Formula; Space group; Method; Result
potassium monophosphide; P2₁2₁2₁; r2SCAN+rVV10; "F_vib including zero-point energy at 50 K 32 meV atom⁻¹; F_vib including zero-point energy at 100 K 28 meV atom⁻¹; F_vib including zero-point energy at 200 K 8 meV atom⁻¹; F_vib including zero-point energy at 298 K -23 meV atom⁻¹; F_vib including zero-point energy at 600 K -159 meV atom⁻¹; F_vib including zero-point energy at 1000 K -399 meV atom⁻¹"
CuCr₃(PO₄)₄; Pm; r2SCAN+U; "r.m.s. amplitude of vibration of copper parallel to the a axis at 298 K 0.071 Å; b-axis RMS displacement of Cu at 298 K 0.071 Å; rms thermal displacement of Cu atoms parallel to c at 298 K 0.068 Å; r.m.s. amplitude of vibration of chromium parallel to the a axis at 298 K 0.061 Å; b-axis RMS displacement of Cr at 298 K 0.060 Å; rms thermal displacement of Cr atoms parallel to c at 298 K 0.061 Å"